DFT results

compound  symmetry  functional  mean distance from the La site to its 7 nearest neighbours [Å]
La₂AuZn  Pm, No. 6  r²SCAN  3.210